Calculated properties

According to GGA-PBEsol, Sn2GeSi in P3m1 (remark: without LO-TO splitting) has a highest Γ-point phonon frequency of 324 cm⁻¹.

According to PET-OMAD-S (machine-learned potential), hexagonal hafnium tungsten nitride (HfWN<sub>2</sub>) in P-6m2, #187 (remark: without LO-TO splitting) has a highest Γ-point phonon frequency of 587 cm⁻¹.

According to MACE-MPA-0 (machine-learned potential), tetragonal strontium hafnium titanium oxide (Sr<sub>2</sub>HfTiO<sub>6</sub>) in I4/m, #87 (remark: without LO-TO splitting) has a highest Γ-point phonon frequency of 795 cm⁻¹.

At the PET-OMat-S (machine-learned potential) level, tetragonal Co-Cu compound CoCu<sub>2</sub> in I4/mmm, #139 (remark: without LO-TO splitting) shows a highest Γ-point phonon frequency of 241 cm⁻¹.

According to PET-MAD-S 1.6 (machine-learned potential), monoclinic scandium indium nitride (Sc<sub>5</sub>InN<sub>6</sub>) in C2/m, #12 (remark: without LO-TO splitting) has a highest Γ-point phonon frequency of 628 cm⁻¹.

At the PET-OMat-S (machine-learned potential) level, orthorhombic tantalum niobium carbide (Ta<sub>2</sub>NbC<sub>3</sub>) in Immm, #71 (remark: without LO-TO splitting) shows a highest Γ-point phonon frequency of 609 cm⁻¹.

According to PET-MAD-S 1.6 (machine-learned potential), tetragonal Y-Ta-Ga compound YTaGa<sub>6</sub> in I4mm, #107 (remark: doubtful: it relaxed to a cell whose proportions differ from the given one's by over 8%; without LO-TO splitting) has a highest Γ-point phonon frequency of 215 cm⁻¹.

At the MACE-MPA-0 (machine-learned potential) level, Ge2BiSbTe5 in Cm (remark: without LO-TO splitting) shows a highest Γ-point phonon frequency of 156 cm⁻¹.

According to PET-OMAD-S (machine-learned potential), orthorhombic titanium vanadium silicide (TiVSi<sub>4</sub>) in F222, #22 (remark: without LO-TO splitting) has a highest Γ-point phonon frequency of 458 cm⁻¹.

According to PET-MAD-S 1.6 (machine-learned potential), orthorhombic In<sub>3</sub>Ga<sub>2</sub>P<sub>3</sub>As<sub>2</sub> in Imm2, #44 (remark: without LO-TO splitting) has a highest Γ-point phonon frequency of 348 cm⁻¹.

At the EAM (force field) level, monoclinic Cu-Al compound Cu<sub>5</sub>Al in P2/m, #10 (remark: without LO-TO splitting) shows a highest Γ-point phonon frequency of 303 cm⁻¹.

According to GGA-PBEsol, In2Ga3Sb5 in Imm2 (remark: without LO-TO splitting) has a highest Γ-point phonon frequency of 213 cm⁻¹.